DFT results

DFT-PBEsol run on PbTe3 in No. 123 finished: lowest optical phonon at the zone centre (negative if imaginary) = 33.78 cm⁻¹
vdW-DF2 run on V3S2 in No. 139 finished: lowest optical phonon at the zone centre (negative if imaginary) = 69.02 cm⁻¹
DFT-PBEsol run on Nb5Cr in No. 65 finished: lowest optical phonon at the zone centre (negative if imaginary) = 125.6 cm⁻¹
PET-OMat-S (machine-learned potential) run on Ta3Fe in No. 123 finished: lowest optical phonon at the zone centre (negative if imaginary) = 97.94 cm⁻¹